Calculated properties

amorphous In-Ga-Zn oxide (In:Ga:Zn = 2:1:2), In atom (neighbours O at 2.06, 2.08, 2.13, 2.20 and 2.28 Å; nearest metal Zn at 3.10 Å; 2.53 Å from the defect) at interstitial H (charge +1; as a hydroxyl; nearest metals In at 2.5 Å, Zn at 2.7 Å, In at 2.8 Å, Ga at 2.9 Å and In at 3.1 Å) by HSE06 on r2SCAN geometries (remark: such values missed their lab check, which had only other elements; a learned potential made the glass; the sign means little, as η is near 1) => ¹¹⁵In C_Q 357 MHz, electric field gradient asymmetry parameter 1
amorphous indium gallium zinc oxide with an atomic ratio of In:Ga:Zn = 1:1:4, In atom (neighbours O at 2.04, 2.08, 2.09, 2.21 and 2.35 Å; nearest metal In at 3.12 Å; 2.43 Å from the defect) at an O vacancy (charge +2; the missing O was bonded to 2 In and 2 Zn; nearest metals Zn at 2.4 Å, In at 2.4 Å, In at 2.4 Å, Zn at 2.9 Å and Zn at 3.4 Å) by HSE06 on r2SCAN geometries (remark: such values missed their lab check, which had only other elements; a learned potential made the glass) => ¹¹⁵In C_Q -222 MHz, electric field gradient asymmetry parameter 0.72
amorphous In-Zn oxide (In:Zn = 5:1), In atom (bonded to 6 O at 2.07 to 2.31 Å), defect-free, quenched sample 1 by r2SCAN meta-GGA (remark: such values missed their lab check, which had only other elements; a learned potential made the glass) => ¹¹⁵In C_Q 97 MHz, electric field gradient asymmetry parameter 0.82
amorphous InGaZnO4 of low density (4.75 g/cm³), In atom (bonded to 5 O at 2.02 to 2.22 Å), defect-free, quenched sample 7 by r2SCAN meta-GGA (remark: such values missed their lab check, which had only other elements; a learned potential made the glass) => ¹¹⁵In C_Q -212 MHz, electric field gradient asymmetry parameter 0.38
amorphous indium gallium zinc oxide with an atomic ratio of In:Ga:Zn = 10:1:1, In atom (bonded to 6 O; 3.62 Å from the defect) at interstitial H (charge -1; as a hydroxyl; nearest metals In at 2.6 Å, Ga at 2.7 Å, In at 2.7 Å, In at 3.1 Å and Zn at 3.2 Å) by r2SCAN meta-GGA (remark: such values missed their lab check, which had only other elements; a learned potential made the glass; metals trap two of the electrons, and in HSE06 such forms are almost never as stable as charge +1; includes a lasting rearrangement of the glass) => ¹¹⁵In C_Q -100 MHz, electric field gradient asymmetry parameter 0.20
amorphous indium gallium zinc oxide with an atomic ratio of In:Ga:Zn = 2:1:1, In atom (neighbours O at 2.09, 2.12, 2.21 and 2.23 Å; H at 1.74 Å; nearest metal Zn at 3.28 Å; 1.74 Å from the defect) at interstitial H (charge -1; as H on metal; nearest metals In at 1.7 Å, Zn at 2.3 Å, Ga at 3.0 Å, In at 3.4 Å and In at 3.4 Å) by r2SCAN meta-GGA (remark: such values missed their lab check, which had only other elements; a learned potential made the glass; usually not the lowest form at this charge) => ¹¹⁵In C_Q -337 MHz, electric field gradient asymmetry parameter 0.64
non-crystalline In-Zn oxide of metal composition In:Zn = 1:2, In atom (bonded to 5 O; to 6 O without the defect; 2.39 Å from the defect) at an O vacancy (charge +2; the missing O was bonded to 4 In; nearest metals In at 2.1 Å, In at 2.2 Å, In at 2.4 Å, In at 2.8 Å and Zn at 3.0 Å) by r2SCAN meta-GGA (remark: such values missed their lab check, which had only other elements; a learned potential made the glass; includes a lasting rearrangement of the glass) => ¹¹⁵In C_Q -281 MHz, electric field gradient asymmetry parameter 0.62
non-crystalline In-Ga oxide of metal composition In:Ga = 2:1, In atom (bonded to 5 O and 1 H; to 6 O without the defect; 1.96 Å from the defect) at an O vacancy holding two H (charge 0; as two H on metals; the missing O was bonded to 3 In and 1 Ga; nearest metals Ga at 1.9 Å, In at 2.2 Å, In at 2.3 Å, In at 2.5 Å and In at 3.4 Å) by r2SCAN meta-GGA (remark: such values missed their lab check, which had only other elements; a learned potential made the glass) => ¹¹⁵In C_Q -216 MHz, electric field gradient asymmetry parameter 0.63
amorphous indium gallium zinc oxide with an atomic ratio of In:Ga:Zn = 4:2:3, In atom (bonded to 6 O at 2.08 to 2.24 Å), defect-free, quenched sample 5 by HSE06 on r2SCAN geometries (remark: such values missed their lab check, which had only other elements; a learned potential made the glass) => ¹¹⁵In C_Q -243 MHz
amorphous indium gallium zinc oxide with an atomic ratio of In:Ga:Zn = 1:2:1, In atom (bonded to 6 O; 3.78 Å from the defect) at interstitial H (charge -1; as a hydroxyl; nearest metals Ga at 2.3 Å, In at 2.4 Å, Ga at 2.6 Å, Zn at 2.6 Å and In at 2.6 Å) by HSE06 on r2SCAN geometries (remark: such values missed their lab check, which had only other elements; a learned potential made the glass; metals trap two of the electrons, and in HSE06 such forms are almost never as stable as charge +1; includes a lasting rearrangement of the glass) => ¹¹⁵In C_Q 264 MHz
amorphous In-Ga oxide (In:Ga = 3:1), In atom (bonded to 6 O; 3.42 Å from the defect) at an O vacancy holding one H (charge +1; as H on metal; the missing O was bonded to 4 In; nearest metals In at 2.0 Å, In at 2.4 Å, In at 2.5 Å, In at 2.6 Å and In at 3.2 Å) by r2SCAN meta-GGA (remark: such values missed their lab check, which had only other elements; a learned potential made the glass) => ¹¹⁵In C_Q 199 MHz, electric field gradient asymmetry parameter 0.29
amorphous In-Zn oxide (In:Zn = 1:3), In atom (bonded to 5 O; 3.23 Å from the defect) at an O vacancy (charge +2; the missing O was bonded to 2 In and 2 Zn; nearest metals In at 2.2 Å, Zn at 2.5 Å, Zn at 2.5 Å, In at 2.7 Å and In at 3.2 Å) by HSE06 on r2SCAN geometries (remark: such values missed their lab check, which had only other elements; a learned potential made the glass) => ¹¹⁵In C_Q 112 MHz
amorphous In-Ga-Zn oxide (In:Ga:Zn = 1:4:1), In atom (bonded to 6 O; 3.79 Å from the defect) at interstitial H (charge -1; as H on metal; nearest metals In at 1.9 Å, In at 2.0 Å, Zn at 2.8 Å, In at 2.9 Å and Ga at 3.2 Å) by LAK on r2SCAN geometries (remark: such values missed their lab check, which had only other elements; a learned potential made the glass; usually not the lowest form at this charge) => ¹¹⁵In C_Q -179 MHz
non-crystalline In-Zn oxide of metal composition In:Zn = 1:1, In atom (bonded to 6 O; to 5 O without the defect; 2.64 Å from the defect) at interstitial H (charge -1; as a hydroxyl; nearest metals Zn at 2.5 Å, Zn at 2.5 Å, Zn at 2.6 Å, In at 2.6 Å and In at 2.6 Å) by HSE06 on r2SCAN geometries (remark: such values missed their lab check, which had only other elements; a learned potential made the glass; metals trap two of the electrons, and in HSE06 such forms are almost never as stable as charge +1; the sign means little, as η is near 1) => ¹¹⁵In C_Q 86 MHz
non-crystalline In-Ga oxide of metal composition In:Ga = 1:1, In atom (bonded to 5 O; to 6 O without the defect; 3.40 Å from the defect) at interstitial H (charge -1; as H on metal; nearest metals Ga at 1.8 Å, In at 2.0 Å, In at 2.7 Å, In at 3.1 Å and In at 3.4 Å) by LAK on r2SCAN geometries (remark: such values missed their lab check, which had only other elements; a learned potential made the glass; usually not the lowest form at this charge; includes a lasting rearrangement of the glass) => ¹¹⁵In C_Q 202 MHz
In2O3 in the amorphous state, In atom (bonded to 5 O at 2.05 to 2.44 Å), defect-free, quenched sample 4 by r2SCAN with semicore states (remark: such values missed their lab check, which had only other elements; a learned potential made the glass) => ¹¹⁵In C_Q 157 MHz
amorphous indium gallium zinc oxide with an atomic ratio of In:Ga:Zn = 5:1:6, In atom (bonded to 6 O; 2.64 Å from the defect) at interstitial H (charge +1; as a hydroxyl; nearest metals In at 2.6 Å, In at 2.6 Å, In at 2.7 Å, In at 2.8 Å and Zn at 3.5 Å) by LAK on r2SCAN geometries (remark: such values missed their lab check, which had only other elements; a learned potential made the glass; includes a lasting rearrangement of the glass) => ¹¹⁵In C_Q -218 MHz
amorphous In-Zn oxide (In:Zn = 2:1), In atom (bonded to 6 O at 2.08 to 2.56 Å), defect-free, quenched sample 1 by r2SCAN meta-GGA (remark: such values missed their lab check, which had only other elements; a learned potential made the glass; the sign means little, as η is near 1) => ¹¹⁵In C_Q 212 MHz, electric field gradient asymmetry parameter 0.96
amorphous indium gallium zinc oxide with an atomic ratio of In:Ga:Zn = 4:1:1, In atom (bonded to 5 O at 2.03 to 2.22 Å), defect-free, quenched sample 3 by r2SCAN meta-GGA (remark: such values missed their lab check, which had only other elements; a learned potential made the glass) => ¹¹⁵In C_Q 142 MHz, electric field gradient asymmetry parameter 0.62
amorphous In-Ga-Zn oxide (In:Ga:Zn = 1:3:2), In atom (bonded to 6 O at 2.05 to 2.39 Å), defect-free, quenched sample 2 by r2SCAN with semicore states (remark: such values missed their lab check, which had only other elements; a learned potential made the glass) => ¹¹⁵In C_Q -315 MHz
amorphous indium gallium zinc oxide with an atomic ratio of In:Ga:Zn = 2:3:1, In atom (bonded to 6 O at 2.03 to 2.62 Å), defect-free, quenched sample 2 by LAK on r2SCAN geometries (remark: such values missed their lab check, which had only other elements; a learned potential made the glass) => ¹¹⁵In C_Q -260 MHz
amorphous indium gallium zinc oxide with an atomic ratio of In:Ga:Zn = 3:1:2, In atom (bonded to 5 O at 1.99 to 2.24 Å), defect-free, quenched sample 1 by LAK on r2SCAN geometries (remark: such values missed their lab check, which had only other elements; a learned potential made the glass) => ¹¹⁵In C_Q -268 MHz
amorphous indium gallium zinc oxide with an atomic ratio of In:Ga:Zn = 5:1:3, In atom (bonded to 5 O; to 6 O without the defect; 3.94 Å from the defect) at interstitial H (charge +1; as a hydroxyl; nearest metals Ga at 2.4 Å, Zn at 2.5 Å, Zn at 2.6 Å, Zn at 3.1 Å and Ga at 3.2 Å) by HSE06 on r2SCAN geometries (remark: such values missed their lab check, which had only other elements; a learned potential made the glass; includes a lasting rearrangement of the glass) => ¹¹⁵In C_Q -222 MHz
amorphous indium gallium zinc oxide with an atomic ratio of In:Ga:Zn = 1:1:2, In atom (bonded to 5 O at 2.04 to 2.25 Å), defect-free, quenched sample 5 by LAK on r2SCAN geometries (remark: such values missed their lab check, which had only other elements; a learned potential made the glass) => ¹¹⁵In C_Q -250 MHz